HSE06-D3(BJ)//r2SCAN+rVV10 gives the reaction O-H* + Ru(tmm)(CO)3 → O-Ru(CO)3(tmm·H)* (Ru(tmm)(CO)3 = tricarbonyl(trimethylenemethane)ruthenium) on amorphous InGaZnO4 with 6.9 OH per nm² (1.16 nm² cell) (remark: not checked against measurements; one patch of a glass that a learned potential made; the slab has a lower form) a reaction energy (from the separated reactants to the adsorbed products) of -0.69 eV.
LAK + Landauer transport predicts that Cl substituting for Ti at the (131) twin boundary in C54 TiSi2 (2.74 solute atoms per nm², with a the shortest axis and c the longest) (remark: the same calculation in r2SCAN missed its lab check on pure metals' clean boundaries; the solute changed the boundary's structure; may not be converged) has a specific resistance added to the clean boundary's of 0.25 fΩ m², a specific resistance of 2.16 fΩ m², a mean electron reflection probability of 57.6 % and a Landauer conductance per area of 0.2663 ×10¹⁵ S/m².
BEEF-vdW on rescaled rev-vdW-DF2 geometries gives outward hopping of O atoms at the NiSi(111) surface with Ni/Si termination (axes b < a < c, 1.3 O atoms/nm², from its most stable site up to 2.15 Å deep to that on the surface) (remark: not checked against measurements; a host atom moved far off its site; metastable, as a structure with a displaced host atom lies over 1 eV lower; the saddle leads to a state with a displaced host atom) an overall barrier (without zero-point energy) of 0.08 eV.
B3LYP-D4/C-PCM with no outer waters gives Zn(CH4N2O)(H2O)5²⁺ (aq) (octahedral, singlet, ligand bound by 1 carbonyl O; ligand, in any protonation state: urea) a highest harmonic wavenumber of 3827 cm-1.
RPBE at r2SCAN's lattice gives a complex of hafnium substituting for silicon and carbon substituting for oxygen (Hf_Si–C_O) in α-quartz silica (charge +1, C1 symmetry) a bond length C-O (at the defect) of 1.372 Å.
B3LYP-D4/C-PCM predicts that the second intermediate in the aqueous cleavage of the Ge-Si bond of GeH3-SiH3 (a cluster model of SiGe) by F⁻ (3 further explicit waters, etchant at 1 mol/L, direct path with no adduct; at this point: with the bond broken and a new group on the center) has a Ge-Si distance (bond to the leaving group) of 4.537 Å.
HSE06 on r2SCAN+rVV10 geometries gives O-deficient, Mg-doped monoclinic Hf0.5Zr0.5O2 (P21/c), 3.12% of cation sites holding Mg and 1.56% of O sites empty for charge neutrality (clamped to the polar phase's (001) plane at -3% biaxial strain, in its own lowest orientation, one quasi-random Zr16Hf15MgO63 cell) (remark: not checked against measurements) a calculated band gap (counting any defect levels) of 5.37 eV.
HSE06 ΔSCF on r2SCAN geometries predicts that a complex of nitrogen at a substitutional site and aluminum at a substitutional site (N_C–Al_C) in cubic diamond (carbon) (charge 0, atom: N with 3 C at 1.51 Å and 1 Al at 1.76 Å, part of the defect) (remark: such values missed their lab check) has a core-level N 1s binding-energy shift (relative to N on C's site at charge +1) of -2.41 eV.
r2SCAN+rVV10 gives the reaction O-H* + MoO2Br2 → O-MoOBr2(OH)* on amorphous Ta2O5 surface bearing 4.7 OH groups per nm² (1.27 nm² cell) (remark: one patch of a glass that a learned potential made; other bonds change too; the slab has a lower form) a H-O distance at the transition state (a bond that the reaction forms) of 1.12 Å, a Mo-O distance at the transition state (a bond that the reaction forms) of 1.84 Å, a O-H distance at the transition state (a bond that the reaction breaks) of 1.28 Å and a lower bound on the transition state's imaginary frequency of 354 cm-1.
optB88-vdW//rev-vdW-DF2 gives the elementary step CH2CC* + O* → CHCC* + OH* on W(110) (remark: the same calculation in rev-vdW-DF2 missed its lab check) an activation barrier from the separately adsorbed reactants of 1.76 eV.
r2SCAN+rVV10 predicts that tetragonal (P42/nmc) Hf0.5Zr0.5O2 with Ce on 12.5% of the cation sites (clamped to the polar phase's (001) plane at -2% biaxial strain, in its own lowest orientation, one quasi-random Hf14Zr14Ce4O64 cell) (remark: not checked against measurements) has a calculated band gap (counting any defect levels) of 2.58 eV.
optB88-vdW//r2SCAN+rVV10 gives the reaction HfCl4 → HfCl3* + Cl* at a full inhibitor layer of aniline (bound by aniline → C6H6N* + ½ H2; 4.5 per nm²), less one molecule per cell, on bare (100) face of TiN (1.78 nm² cell) (remark: not checked against measurements) a reaction energy (from the separated reactants to the adsorbed products) of -2.61 eV.